Calculations on β-tellurium monoiodide (scheme: MBD, parts: chains) with HSE06+TS yield a HSE06+TS chain binding energy of 178 meV/Å.